{"compound": "interstitial O in a stack of orthorhombic Hf0.5Zr0.5O2 between TiN(111) electrodes with 5.6 more O per nm²", "system": "7.5 Å from the electrode's outer plane at interface 1, in the orthorhombic Hf0.5Zr0.5O2, 6.3×10¹³ per cm²", "method": "r²SCAN", "remark": "one site in one model; the oxide holds a little charge at the Fermi level", "charge state at the electrode Fermi level [e]": -2}
{"compound": "the reaction acac* + O* → CH3C(O)CHC(CH2)O* + OH* on Ru(0001)", "system": "acac: acetylacetonate", "method": "RPBE//rev-vdW-DF2", "remark": "not checked against measurements", "reaction energy for separately adsorbed reactants and products [eV]": 0.25}
{"compound": "isolated neutral Al–Nb atom pair", "system": "lowest state identified, atoms colliding head-on, vs. initial relative kinetic energy", "method": "scalar-relativistic ωB97M-V", "remark": "not checked against measurements", "turning-point distance for a collision energy of 1000 eV [Å]": 0.510, "turning-point distance for a collision energy of 3000 eV [Å]": 0.3367}
{"compound": "2×1-reconstructed Si(001) with unrebonded SB steps, otherwise H-terminated", "system": "reaction AsH2* + H* → AsH* + H2(g) (elimination from an adsorbed fragment; the group's H leaves with the other site's H, and its As atom bonds to that site) at two neighbouring atoms of a step's edge (Si-AsH2 and Si-H), periodic surface cell, 4.73 nm²", "method": "r2SCAN+rVV10", "remark": "not checked against measurements", "energy of reaction to the separated products [eV]": 0.93, "E_rxn, adsorbed final state, no desorption [eV]": 0.87, "product desorption energy [eV]": 0.05}
{"compound": "the reactant complex of the gas-phase reaction HfI4 + B(OH)(OSiH3)2 → Hf(OB(OSiH3)2)I3 + HI", "system": "singlet; second reactant: a molecular model of boron's hydroxyl; surface modeled: silica", "method": "ωB97X-D3(BJ)", "d(Hf–I) for the bond broken by the reaction [Å]": 2.80, "Mayer bond order of the Hf–I bond broken in the reaction": 1.01, "d(H–O) for the bond broken by the reaction [Å]": 0.97, "Mayer bond order of the H–O bond broken in the reaction": 0.88, "Hf-O bond distance (bond that forms during the reaction) [Å]": 2.36, "hafnium-oxygen bond order from Mayer analysis for the bond that the reaction forms": 0.28}
{"compound": "gaseous trifluoroacetic acid (CF3COOH)", "system": "C atom (bonded to 3 F and C), isolated-molecule calculation", "method": "r2SCAN ΔSCF on r2SCAN+rVV10 geometries", "C 1s binding energy (referenced to the vacuum level, calibrated to one measured line) [eV]": 299.13, "XPS chemical shift of C 1s vs. C bonded to 4 H in CH4(g) [eV]": 8.29, "initial-state contribution to the C 1s core-level shift relative to C bonded to 4 H in gas-phase CH4 [eV]": 8.26, "core-hole screening part of the C 1s CLS relative to C coordinated to 4 H in an isolated CH4 molecule [eV]": 0.03}
{"compound": "vapor-phase ligand redistribution TaCl5 + Al(N(CH3)2)3 → Ta(N(CH3)2)Cl4 + Al(N(CH3)2)2Cl", "method": "r2SCAN-D4//ωB97X-D3(BJ)", "remark": "not checked against measurements", "ΔH_rxn at 298 K [kJ/mol]": -73.9}
{"compound": "a-In–Ga–Zn–O with cation ratio In:Ga:Zn = 3:1:1", "system": "O atom (bonded to 1 In, 2 Ga and 1 Zn at 1.87 to 2.32 Å), pristine, quenched model 4", "method": "HSE06 on r2SCAN geometries", "remark": "such values missed their lab check; a learned potential made the glass", "¹⁷O quadrupole coupling constant (C_Q) [MHz]": -2.10}
{"compound": "an extra Cu atom in amorphous La2O3", "system": "charge -1, Fermi level at mid-gap, mean over cells' lowest sites", "method": "DD-PBE0 on r2SCAN geometries", "remark": "not checked against measurements; a learned potential made the glass; the glass settled further in some cells", "E_sol vs. isolated Cu atom [eV]": -0.83}
{"compound": "a-In–Ga–Zn–O with cation ratio In:Ga:Zn = 5:1:6", "system": "Zn atom (bonded to 4 O; 3.96 Å from the defect) at an O vacancy (charge 0; the missing O was bonded to 1 In, 1 Ga and 1 Zn; nearest metals Ga at 1.5 Å, Zn at 1.7 Å, In at 2.4 Å, Zn at 3.2 Å and In at 3.7 Å)", "method": "r²SCAN", "remark": "such values missed their lab check; a learned potential made the glass", "C_Q (e²qQ/h) of ⁶⁷Zn [MHz]": -19.1, "ηQ": 0.57}
{"compound": "tetragonal (P42/nmc) phase of HfO2 doped with Dy on 12.5% of cation sites, with 3.12% of the O sites vacant for charge compensation", "system": "zero pressure, one Hf28Dy4O62 SQS", "method": "HSE", "remark": "not checked against measurements; the tetragonal cell is distorted, and is tetragonal only on average; 4f levels left out", "computed Eg (counting any defect levels) [eV]": 5.9}
{"compound": "the aqueous cleavage of the Si-N bond of Si(NHSiH3)2(NH2)-NH2 (a cluster model of silicon nitride) by OH⁻", "system": "3 further explicit waters, etchant at 1 mol/L, associative path", "method": "r2SCAN-D4/SMD//B3LYP-D4", "remark": "this method missed its lab check", "Gibbs free energy of the reactant complex relative to the separated reactants at 25 °C [kJ/mol]": 23.4, "first transition-state free energy referenced to the reactants at infinite separation (silicon–oxygen bond formation, 25 °C) [kJ/mol]": 56.6, "ΔG(INT1, adduct) at 25 °C relative to separated reactants [kJ/mol]": 33.9, "ΔG(separated reactants → adduct Int2) at 25 °C [kJ/mol]": 7.0, "relative free energy of the product complex (PC) at 25 °C, with the sum of the isolated reactants set to zero [kJ/mol]": -48.1}
{"compound": "conversion of [Zr(OH)4(H2O)2] to [Zr(HPO4)(OH)2(H2O)3] in water with uptake of H3PO4 and release of H2O", "system": "ligand, in any protonation state: phosphate", "method": "r2SCAN-D4/SMD//B3LYP-D4 with no outer waters", "remark": "not checked against measurements, and ωB97M-V/SMD's mean absolute error on binding constants is 8.1 log units", "log10 equilibrium constant (25 °C)": 10.6}
{"compound": "gaseous AsOF3⁻", "system": "doublet, anion of: trifluorooxoarsenic", "method": "ωB97X-D3(BJ)", "largest ∠F–As–O [degrees]": 108}
{"compound": "Rh_6 cluster on the clean MgO(100) surface", "system": "lowest total energy among the structures sampled, no cluster-surface reaction", "method": "r2SCAN+rVV10", "remark": "this method missed its lab check", "energy released per atom when isolated adatoms aggregate into the cluster (positive if exothermic) [eV]": 2.08, "dissociation energy for loss of one atom as an isolated adatom [eV]": 2.82, "ΔE per atom relative to bulk metal [eV]": 2.19, "binding energy per atom relative to free atoms (positive = bound) [eV]": 3.60, "ΔE of fission into supported clusters of size 4 and 2 [eV]": 4.27, "ΔE of fission into supported clusters of size 3 and 3 [eV]": 4.68}
{"compound": "tetragonal hafnium copper phosphide (Hf4CuP)", "space_group": "No. 124", "system": "r²SCAN geometry", "method": "r²SCAN", "mean Fermi velocity vF [×10⁵ m/s]": 3.42}